Simulation summary

LAK on r2SCAN geometries gives an O atom (bonded to 1 Ga and 3 Zn; 3.91 Å from the defect) at an O vacancy holding one H (charge +1; as H on metal; the missing O was bonded to 2 In, 1 Ga and 1 Zn; nearest metals In at 2.0 Å, Zn at 2.2 Å, In at 2.8 Å, Ga at 3.3 Å and Ga at 3.5 Å) in amorphous InGaZnO4 (cooled at 270 K/ps) (remark: such values missed their lab check; a learned potential made the glass; includes a lasting rearrangement of the glass) a quadrupole coupling C_Q of ¹⁷O of -3.37 MHz.